Computed values

When Mo on As's site in SrZr4(AsO4)6 (R-3) is calculated with r2SCAN with HSE06 band edges (remark: further charges may be stable), the E_ZPL (hole capture, initial charge -1) is 3.68 eV, the Franck-Condon shift dFC for capture of a hole by a center of charge -1 is 2.04 eV, the mean phonon energy ħω for hole capture at q = -1 is 50 meV, the classical hole capture barrier (q = -1) is 0.33 eV, the luminescence band maximum for radiative capture of a hole by the defect with charge -1 is 1.64 eV and the PL FWHM (300 K, hole capture, initial charge -1) is 0.87 eV.